Simulation summary

Calculations on O-site N with added F close to the a-SiO2/a-InGaZnO4 interface (1.3 Å into the amorphous InGaZnO4 from interface 1) with HISS (remark: one site in one model; a metastable level in HSE06; includes a wider rearrangement of the stack; an unsure charge correction; its depth differs with its charge; the same calculation in HSE06 missed its lab check) yield a transition level above valence band of amorphous InGaZnO4 (+6/+5) of 2.27 eV and a transition level above valence band of amorphous InGaZnO4 (+3/+2) of 1.99 eV.
With r²SCAN, we obtain for substitutional C on an O site near the amorphous HfO2/amorphous InGaZnO4 interface (6.1 Å into the amorphous InGaZnO4 from interface 1) (remark: one site in one model; one charge is only metastable; the glass itself may hold the carrier; includes a wider rearrangement of the stack; an unsure charge correction; the same calculation in HSE06 missed its lab check) a transition level above valence band of amorphous InGaZnO4 (+6/+4) of 2.34 eV.
With TASK, we obtain for O-site N with added H close to the a-Al2O3/a-InGaZnO4 interface (2.7 Å into the amorphous Al2O3 from interface 1) (remark: one site in one model; a metastable level in HSE06; the passivant doesn't stay bonded at the defect; includes a wider rearrangement of the stack; the same calculation in HSE06 missed its lab check) a transition level above valence band of amorphous InGaZnO4 (+3/+2) of 1.09 eV.